Computed values

Compound, Case, Method, Wiberg bond order between manganese and the coordinated carboxyl oxygen, Wiberg bond index (WBI) between Mn and the hydroxo ligand, Mn–Ow Wiberg bond index (min), Maximum manganese–water bond order (Wiberg)
Mn(C6H5O7)(OH)(H2O)4²⁻ (aq), "distorted octahedral, sextet, ligand bound by 1 carboxyl O, protonated at alcohol O; ligand, in any protonation state: citrate", ωB97M-V/SMD//B3LYP-D4 with no outer waters, 0.18, 0.28, 0.08, 0.15